Computed values

Calculations on LiSbS2 [#160] with GGA-PBEsol yield a lattice constant a of 4.528 Å, a lattice constant c of 16.53 Å, a density of 3.273 g/cm³, a mean distance to the nearest neighbour of 2.425 Å and a shortest distance from Li to another atom of 2.463 Å.
Calculations on Li2ZnTiH8 [#2] ([001] axis strained uniaxially by +3%) with GGA-PBEsol yield a lattice constant a of 5.322 Å, a lattice constant b of 5.696 Å, a lattice constant c of 7.461 Å, a density of 2.234 g/cm³, a mean distance to the nearest neighbour of 1.752 Å and a shortest distance from H to its first shell of neighbours of 1.569 Å.